Calculated properties

When Si5CGe4 (space group Imm2) (+0.5% biaxial strain in the (001) plane) is calculated with GGA-PBEsol, the cell length a is 3.751 angstrom, the b lattice parameter is 18.92 angstrom, the lattice parameter c is 5.245 angstrom, the theoretical density is 3.951 g/cm^3, the average nearest-neighbor distance ⟨dNN⟩ is 2.205 angstrom and the minimum first-shell coordination distance d_min of Si is 1.912 angstrom. We ran DFT-LDA on LaYAl2O6 (space group I-42m) (remark: doubtful: it includes the strain energy of another functional's geometry) and found that its formation energy per atom is -3.69 eV per atom. When InAl2F9 (space group P4/mmm) is calculated with GGA-PBEsol, the cell length a is 3.846 angstrom, the lattice parameter c is 11.32 angstrom, the theoretical density is 3.369 g/cm^3, the average nearest-neighbor distance ⟨dNN⟩ is 1.862 angstrom, the minimum first-shell coordination distance d_min of Al is 1.775 angstrom and the maximum first-shell Al–neighbour separation r_max is 1.923 angstrom. We ran PET-OMat-S (machine-learned potential) on layered LiNiO2 (space group R-3m) (+0.8% biaxial strain in the (0001) plane) and found that its average volume per atom is 8.8 Å^3/atom.